First-principles data

reaction Ru(EtCp)(dmpd)* → Ru(dmpd)* + (EtCp)* on Ru(0001) precovered with 10.1 H per nm², 1.59 nm² cell, dmpd: 2,4-dimethylpentadienyl by harmonic transition-state theory on optB88-vdW//rev-vdW-DF2 (remark: the same calculation in rev-vdW-DF2 missed its lab check on clean surfaces' barriers; the layer rearranges into a higher form than its reference, and a lower one may exist; the search may have missed a lower arrangement of the layer; DFT didn't follow the whole path; the saddle is mainly another motion than the bond's breaking; may be too fast, as any rise to the separated fragments isn't counted) => log10 k_fwd (s⁻¹) at 200 °C -4.3, log10 k_fwd (s⁻¹) at 300 °C -1.3, log10 k_fwd (s⁻¹) at 400 °C 0.8
dissociation of adsorbed Al(CH3CH(CH2)CH3)2Cl into adsorbed Al(CH3CH(CH2)CH3)Cl and CH3CH(CH2)CH3 on Al/Sc-terminated Al3Sc(111) by harmonic transition-state theory on rev-vdW-DF2 (remark: this method missed its lab check on barriers) => log10 k_fwd (s⁻¹) at 200 °C 6.3, log10 k_fwd (s⁻¹) at 300 °C 7.4, log10 k_fwd (s⁻¹) at 400 °C 8.2, log10 of the reverse reaction rate per site in s⁻¹ at unit coverages and 300 °C 6.7, log10 of the reaction probability per incident gas molecule at 300 °C 0.0
reaction Ti(N(CH3)2)2* + H* → Ti(N(CH3)2)* + HN(CH3)2* on Si-terminated C49-TiSi2(021) (axes a < c < b) by harmonic transition-state theory on r²SCAN+rVV10//rev-vdW-DF2 (remark: the same calculation in rev-vdW-DF2 missed its lab check on barriers; the saddle is only one stage's, and another may be higher; DFT didn't follow the whole path) => log10 k_fwd (s⁻¹ per site, unit coverages) at 200 °C -2.3, log10 k_fwd (s⁻¹ per site, unit coverages) at 300 °C 0.6, log10 k_fwd (s⁻¹ per site, unit coverages) at 400 °C 2.7, log10 of the reverse reaction rate per site in s⁻¹ at unit coverages and 300 °C 3.1
surface reaction MoI2* + H* ⟶ MoI* + HI* on the Mo(111) slab by harmonic transition-state theory on r²SCAN+rVV10//rev-vdW-DF2 (remark: the same calculation in rev-vdW-DF2 missed its lab check on barriers; a much lower path may exist; no saddle was found on the path) => log10 k_fwd (s⁻¹ per site, unit coverages) at 200 °C -15.7, log10 k_fwd (s⁻¹ per site, unit coverages) at 300 °C -10.1, log10 k_fwd (s⁻¹ per site, unit coverages) at 400 °C -6.3, log10 of the reverse reaction rate per site in s⁻¹ at unit coverages and 300 °C 12.8
CH3CHNCH3* -> CH3CNCH3* + H* on IrSi(011) with Si termination, in the b < a < c setting by harmonic transition-state theory on rev-vdW-DF2 (remark: this method missed its lab check on barriers) => log10 k_fwd (s⁻¹) at 200 °C 9.5, log10 k_fwd (s⁻¹) at 300 °C 10.0, log10 k_fwd (s⁻¹) at 400 °C 10.3, log10 of the reverse reaction rate per site in s⁻¹ at unit coverages and 300 °C 6.3, log10 of the reaction probability per incident gas molecule at 300 °C 0.0
dissociation of adsorbed Rh(CH2CHCH2)3 into adsorbed Rh(CH2CHCH2)2(CH2CHCH) and H on Rh(111) by harmonic transition-state theory on optB88-vdW//rev-vdW-DF2 (remark: the same calculation in rev-vdW-DF2 missed its lab check on barriers; it probably has a faster way to split) => log10 k_fwd (s⁻¹) at 200 °C 7.1, log10 k_fwd (s⁻¹) at 300 °C 8.1, log10 k_fwd (s⁻¹) at 400 °C 8.9, log10 of the reverse reaction rate per site in s⁻¹ at unit coverages and 300 °C -11.8, log10 of the reaction probability per incident gas molecule at 300 °C 0.0
reaction SiCl* → Cl* + Si* on Mo/Si-terminated tetragonal MoSi2(110) by harmonic transition-state theory on rev-vdW-DF2 (remark: this method missed its lab check on barriers; an earlier saddle may be higher) => log10 k_fwd (s⁻¹) at 200 °C 11.9, log10 k_fwd (s⁻¹) at 300 °C 12.0, log10 k_fwd (s⁻¹) at 400 °C 12.0, log10 of the reverse reaction rate per site in s⁻¹ at unit coverages and 300 °C 8.5
cyclo[CCCHCHCH]* → CCHCHCHC* on the Al/Ni-terminated (110) surface of NiAl by harmonic transition-state theory on rev-vdW-DF2 (remark: this method missed its lab check on barriers) => log10 k_fwd (s⁻¹) at 200 °C 6.0, log10 k_fwd (s⁻¹) at 300 °C 7.2, log10 k_fwd (s⁻¹) at 400 °C 8.1, decadic logarithm of the backward rate coefficient in s⁻¹ at 300 °C 6.2